Simulation summary

According to r2SCAN, Pb on Hf's site in monoclinic HfO2 in P21/c (net spin 0 μB at charge 0 and 1 μB at charge -1) (remark: one charge is never the lowest (negative U); such energies were too low in their lab check) has a vertical optical emission energy, conduction band to defect, charge 0 before capture of 0.95 eV and a vertical defect-to-conduction-band transition energy, initial charge -1 of 3.06 eV.